DFT results

PBEsol run on Al4N2PSb (Cm) finished: ΔE_f = -0.44 eV atom⁻¹
HSE06 run on In4AlAs5 (I-4m2, tetragonal) finished: ΔE_f = -0.40 eV atom⁻¹
SCAN run on SrMg2Ag3 (P6/mmm) (remark: doubtful: it includes the strain energy of another functional's geometry) finished: ΔE_f = -0.25 eV atom⁻¹
r²SCAN run on Fr2BaCl4 (I4/mmm) finished: ΔE_f = -2.45 eV atom⁻¹
LAK run on Ta2GaC (R3m, rhombohedral) (remark: doubtful: it includes the strain energy of another functional's geometry) finished: ΔE_f = -0.55 eV atom⁻¹
SevenNet-0 (machine-learned potential) run on TaMoIr10 (C2/m) finished: ΔE_f = -0.31 eV atom⁻¹
r2SCAN+D3(BJ)-ATM run on ZnHf4InC2 (P-6m2, hexagonal) finished: ΔE_f = -0.74 eV atom⁻¹
LDA run on NaAgHgGeSSe3 (P1, triclinic) (remark: doubtful: it includes the strain energy of another functional's geometry) finished: ΔE_f = -0.38 eV atom⁻¹
r²SCAN run on ScInAlGaN4 (Cm) finished: ΔE_f = -0.82 eV atom⁻¹
r2SCAN+D3(BJ) run on InGaSSe (Cm, monoclinic) finished: ΔE_f = -0.66 eV atom⁻¹
rSCAN run on Sr2CdCu (R3m, rhombohedral) (remark: doubtful: it includes the strain energy of another functional's geometry) finished: ΔE_f = -0.14 eV atom⁻¹
mBEEF run on RbMgTeI (P3m1, trigonal) finished: ΔE_f = -1.32 eV atom⁻¹
MACE-MPA-0 (machine-learned potential) run on CoRh (Amm2, orthorhombic) finished: ΔE_f = 0.05 eV atom⁻¹
PBEsol run on Rb2TlPO4 (I-42m) finished: ΔE_f = -1.90 eV atom⁻¹
RPA@r2SCAN run on Mg2SeTe (P4/mmm, tetragonal) finished: ΔE_f = -1.23 eV atom⁻¹
PBEsol run on LaSc2NO2 (P-3m1, trigonal) finished: ΔE_f = -2.73 eV atom⁻¹
PBEsol run on YPd7 (Fm-3m, cubic) finished: ΔE_f = -0.43 eV atom⁻¹
r²SCAN run on PtNi2Cu3 (P-6m2) finished: ΔE_f = 0.04 eV atom⁻¹
PBEsol run on NbRuNiAl (P4mm, tetragonal) finished: ΔE_f = -0.42 eV atom⁻¹
HSE06 run on AlN (R3m, rhombohedral) (remark: doubtful: it includes the strain energy of another functional's geometry) finished: ΔE_f = -1.54 eV atom⁻¹ [expt.: AlN (P63mc): formation enthalpy -76.47 kcal/mol (single crystal, 298.15 K, direct nitridation calorimetry)]
MS2 run on Ca2AuN (R-3m, rhombohedral) (remark: doubtful: it includes the strain energy of another functional's geometry) finished: ΔE_f = -0.71 eV atom⁻¹
LDA run on MgCd4Te5 (R3m) finished: ΔE_f = -0.46 eV atom⁻¹
r2SCAN-L run on MgCdHg2S4 (P3m1, trigonal) finished: ΔE_f = -0.67 eV atom⁻¹
r2SCAN+SOC run on La3YIn2Se3S3 (Cm, monoclinic) finished: ΔE_f = -1.76 eV atom⁻¹